Calculated properties

According to r2SCAN, KLa2PtO5 (P4/mbm) has a magnetic moment of 0.00 μB per atom.

According to r²SCAN+rVV10, Ba4Pd2Bi5 (P2/m) has an absorptive part of the interband relative permittivity at 0.5 eV of 45, an absorptive part of the interband relative permittivity at 0.75 eV of 27, an absorptive part of the interband relative permittivity at 1 eV of 23, an absorptive part of the interband relative permittivity at 1.25 eV of 17, an absorptive part of the interband relative permittivity at 1.5 eV of 14 and an absorptive part of the interband relative permittivity at 2 eV of 11.

According to r2SCAN, MgCo3Si7 (R-3c, rhombohedral) has a mean Mg Bader volume of 5.5 Å3, a mean Co Bader volume of 13.9 Å3 and a mean Si Bader volume of 13.2 Å3.

At the r2SCAN level, Cu4Zn3Al2 (P-3m1, trigonal) shows a mean Cu Bader volume of 14.9 Å3, a mean Zn Bader volume of 12.9 Å3 and a mean Al Bader volume of 8.3 Å3.

According to r²SCAN+rVV10 shifted to the HSE06 gap, CsGdZnTe2Se (Cmcm, orthorhombic) has a long-wavelength limit of the optical refractive index n∞ of 2.51, an electronic contribution to the dielectric constant of 6.28, a refractive index n (λ = 589 nm) of 2.81, a zero-frequency electronic birefringence Δn(0) of 0.119, a birefringence at 589 nm of 0.327 and an absorption threshold for vertical transitions at α = 1 μm⁻¹ of 2.24 eV.

At the r2SCAN level, KSbO2 (C2/c) shows a Sb NQCC (absolute value) of 507 MHz, a highest-frequency Sb NQR line of 144 MHz, an EFG tensor eigenvalue Vzz for O of 7.81 ×10²¹ V/m², a quadrupole asymmetry parameter for oxygen of 0.37, an O NQCC (absolute value) of 4.83 MHz and a highest-frequency O NQR line of 1.41 MHz.

According to r²SCAN+rVV10, Sr3AsP2 (P-62m, hexagonal) has a calculated band-gap energy of 0.67 eV.

According to r2SCAN, Nb14VRu (P4/mmm, tetragonal) has an E_form of -0.06 eV per atom.

According to r2SCAN, LaIrSbO (P4/nmm, tetragonal) has a La 5d PDOS per atom integrated over occupied states of 1.4, an occupied La 5d band center relative to the Fermi level of -4.69 eV, a La 4f PDOS per atom integrated over occupied states of 0.2, an occupied La 4f band center relative to the Fermi level of -3.63 eV, an Ir 5d PDOS per atom integrated over occupied states of 8.2 and an occupied Ir 5d band center relative to the Fermi level of -3.34 eV.

According to r2SCAN, Mg2Ag5Zn2 (P-6m2, hexagonal) has a λ_dip (reflectance) of 410 nm and a R_min at the reflectivity dip of 65 %.

According to r2SCAN, Zr2TeSe3 (Cc, monoclinic) has a r²SCAN energy gap without spin-orbit interaction of 0.26 eV.

At the r²SCAN+U level, Li2MnCl4 (Imma, orthorhombic) shows a maximum sphere-projected spin moment of 4.49 μ_B and a min E(other magnetic orders) − min E(altermagnetic orders) of -1.4 meV per magnetic atom.